Q: What does HSE06 on r²SCAN geometries give for InAlP2 (P-4m2) with Zn on 6.25% of the Al sites (6.8×10²⁰ cm⁻³) (ordered alloy, periodic array of neutral dopants, at the undoped r2SCAN lattice, no spin-orbit coupling) (remark: this method missed its lab check)?
A: The hole optical effective mass is 0.633 m₀ and the Drude plasma frequency is 1.22 eV.

Task: estimate the TASK on r²SCAN geometries result for Mg-substituted GaAlAs2 (P-4m2, 3.12% of Ga atoms replaced, dopant density 3.4×10²⁰ cm⁻³) (ordered alloy, periodically repeated neutral dopants, lattice constants fixed at the undoped r2SCAN values, no SOC) (remark: the same calculation in HSE06 missed its lab check).
Answer: hole optical effective mass 0.493 m₀ and Drude plasma frequency 0.978 eV